DFT results

- monoclinic NiMnTi2N4 [P2_1/m]: r²SCAN largest atomic moment 3.23 μB, magnetisation 0.00 T, size of the spin polarisation at Fermi level 0.00 %, lead of parallel spins over the best other order -69 meV per magnetic atom
- monoclinic PmUSn3 [C2/m]: r²SCAN (remark: 4f moments left out; the magnetic order is undecided) largest atomic moment 2.80 μB, magnetisation 0.28 T, size of the spin polarisation at Fermi level 28 %
- orthorhombic NbMnAuSnSi [Pmc2_1]: r²SCAN largest atomic moment 3.04 μB, magnetisation 0.00 T, size of the spin polarisation at Fermi level 0.00 %, lead of parallel spins over the best other order -26 meV per magnetic atom
- monoclinic BiCoMn2O6 [Pc]: r²SCAN+U+rVV10 largest atomic moment 3.38 μB, magnetisation 0.00 T, lead of parallel spins over the best other order -14 meV per magnetic atom